gas-phase reaction NCl3 → NCl2 + Cl by PBE0-D3(BJ) → N-Cl distance to the leaving ligand in the reactant 1.745 Å, total Wiberg-Mayer bond order to the leaving ligand 0.98, relaxed force constant of the bond that breaks 237 N/m, Bader charge on the leaving ligand in the reactant 0.09 e, electronic dissociation energy to unrelaxed fragments 150 kJ/mol